an ideal fcc Cu crystal (tension normal to (117) at 0 K, lateral lattice fixed, no shear, smallest cell so no slip is possible, tensile stress positive) was studied in r2SCAN meta-GGA, where its σnn(ε = 33.75%) equals 25.3 GPa, its σnn(ε = 34.5%) equals 25.3 GPa, its σnn(ε = 36%) equals 25.2 GPa, its σnn(ε = 39%) equals 25.0 GPa and its σnn(ε = 42%) equals 24.6 GPa.

Within DFT (PBEsol), the Σ13 (431)[-111] symmetric tilt grain boundary in bcc Mo (loaded normal to the GB at 0 K, lateral dimensions fixed, 40-site bicrystal, minimum width 2.7 Å, GB spacing 13 Å, 450 eV cutoff, strain relative to the clean bicrystal length, tension positive) is found to have a σnn(ε = 0%) of 0.2 GPa, a σnn(ε = 3%) of 10.1 GPa, a σnn(ε = 6%) of 18.1 GPa, a σnn(ε = 9%) of 24.4 GPa, a σnn(ε = 12%) of 29.1 GPa and a σnn(ε = 13.5%) of 30.7 GPa.

interstitial B at the Σ9 (221)[1-10] symmetric tilt grain boundary in CsCl-type NiAl (one B atom per 0.25 nm² of boundary, pulled along its normal at 0 K with the lateral lattice held, 56-site bicrystal 4.0 Å across at its narrowest with boundaries 14 Å apart, strain counted from the clean bicrystal's length, tension positive) was studied in r2SCAN meta-GGA (remark: a lower structure of the boundary may exist; a rearranged structure's, as it has already given way in part), where its σnn(ε = 18%) equals 15.8 GPa, its σnn(ε = 21%) equals 18.0 GPa, its σnn(ε = 24%) equals 18.6 GPa, its σnn(ε = 24.75%) equals 17.9 GPa and its σnn(ε = 25.5%) equals 17.9 GPa.

an ideal, defect-free WC-type TaN lattice (tension normal to (0001) at 0 K, lateral lattice fixed, no shear, smallest cell so no slip is possible, tensile stress positive) was studied in RPBE, where its σnn(ε = 0%) equals -0.2 GPa, its σnn(ε = 3%) equals 21.0 GPa, its σnn(ε = 6%) equals 38.6 GPa, its σnn(ε = 9%) equals 53.3 GPa, its σnn(ε = 12%) equals 65.5 GPa and its σnn(ε = 15%) equals 75.6 GPa.